PBEsol gives Zr3RhPd2Al3 (space group P-62m) a density of states within about 0.2 eV of the Fermi level of 0.654 states/eV per atom, a shear modulus (Hill average) of 34.22 GPa, a Young's modulus (Hill average) of 95.37 GPa, an elastic constant C11 of 213.2 GPa, an elastic constant C12 of 103.0 GPa and an elastic constant C13 of 146.5 GPa.

HISS gives the (100) surface of Ba2AuSe (space group Cmcm) (11.3 Å film) (remark: doubtful) a density of states within about 0.2 eV of the Fermi level of 0.452 states/eV per atom.

PBEsol gives the (10-10) Cu2Si surface (space group No. 189) (21.9 Å slab) a density of states within about 0.2 eV of the Fermi level of 0.268 states/eV per atom.

PBEsol gives Al2GaNi4Y (space group No. 166) a density of states within about 0.2 eV of the Fermi level of 0.429 states/eV per atom, a shear modulus (Hill average) of 59.08 GPa, a Young's modulus (Hill average) of 153.6 GPa, an elastic constant C11 of 235.1 GPa, an elastic constant C12 of 107.3 GPa and an elastic constant C13 of 84.06 GPa.

PBEsol predicts that the (100) CrNb2TaN2 surface (space group No. 129) (4.6 Å slab) has a density of states within about 0.2 eV of the Fermi level of 0.766 states/eV per atom.

r2SCAN predicts that the (100) Pd3Co surface (space group No. 139) (5.7 Å slab) has a density of states within about 0.2 eV of the Fermi level of 0.967 states/eV per atom, a spin polarisation near the Fermi level of -57.14 % and a largest spin moment on one atom of 2.359 μB.

rev-vdW-DF2 gives the (100) MnNbLaGe2 surface (space group No. 119) (8.1 Å slab) a density of states within about 0.2 eV of the Fermi level of 0.817 states/eV per atom, a spin polarisation near the Fermi level of 4.21 % and a largest spin moment on one atom of 3.002 μB.

LDA gives the (101) surface of FePt5 (space group P4/mmm) (8.0 Å film) a density of states within about 0.2 eV of the Fermi level of 1.334 states/eV per atom, a spin polarisation near the Fermi level of 2.65 % and a largest spin moment on one atom of 3.037 μB.

PBEsol gives a slab model of the (010) surface of Ru2WV3 (roughly 13 Å in thickness, corresponding to a {110} face of the cubic parent) a density of states within about 0.2 eV of the Fermi level of 0.855 states/eV per atom.

r2SCAN gives the (10-10) surface of Sc3Cu4Si2 (space group P-62m) (21.9 Å film) a density of states within about 0.2 eV of the Fermi level of 0.486 states/eV per atom.

r2SCAN predicts that the (110) Sn4Sr surface (space group No. 63) (9.1 Å slab) has a density of states within about 0.2 eV of the Fermi level of 0.473 states/eV per atom.

r2SCAN predicts that the (11-20) Co4Rh3 surface (space group No. 160) (6.5 Å slab) has a density of states within about 0.2 eV of the Fermi level of 1.039 states/eV per atom, a spin polarisation near the Fermi level of -42.98 % and a largest spin moment on one atom of 2.236 μB.